Simulation summary

r2SCAN+rVV10 gives a vacuum-separated ZrO₂ (101) slab containing 6 cation planes and constructed from the non-centrosymmetric orthorhombic structure (space group Pca2_1) (spontaneous polarization along c, positive termination gains 1 F⁻ and negative termination has 1 O swapped for F, both per 37 Å²) (remark: not checked against measurements) a tensile surface stress along the 5.06 Å in-plane lattice vector (compression negative) of 0.30 N/m, an in-plane surface stress normal to the 5.06 Å lattice vector (positive = tensile) of 4.72 N/m and a surface shear stress magnitude along the 5.06 Å cell vector of 0.58 N/m.
PBEsol ΔSCF on r2SCAN+rVV10 geometries predicts that a surface Al atom (bonded to 3 N, and to O of the adsorbate; 0.1 Å above the adsorbate-free surface's top heavy atom) beside reacted EtOH (split into C2H5O (on Al) and H (on N)) on bare, unpassivated (101̄0) AlN (coverage 1.08 × 10¹⁴ cm⁻²) (remark: its lab check passed, but had no case like this; its calibration, in a metal, may not carry over; other products may be lower) has a BE(Al 2p3/2) relative to E_vac of the surface prior to adsorption (single-line experimental calibration) of 77.82 eV.
PBEsol ΔSCF on r2SCAN geometries gives a Sb dopant on a Si site in β-Si₃N₄ (charge +1, atom: Si with 4 N at 1.71 to 1.75 Å, 3.0 Å from the defect) (remark: such values missed their lab check; the frozen core may make Si's shifts 10 to 20% too large) a Si 2p core-level binding energy shift from the defect-free crystal of 0.57 eV.
ωB97M-V//ωB97X-D3(BJ) gives dissociative electron capture by gaseous SnFCl₃ to give SnCl₃ + F⁻ (remark: not checked against measurements) a thermochemical onset at 0 K of 1.26 eV.